DFT results

Formula & Case & Method & Remark & Segregation energy from substitutional solution in the NiAl bulk (negative when the solute is bound) [eV] \\
\hline
substitutional W at the Al site of the Σ5 (310)[001] symmetric tilt grain boundary in CsCl-type NiAl & substitutional at the most compressed Al site, one solute per 0.78 nm² & DFT (r2SCAN) & not checked against measurements & -0.24 \\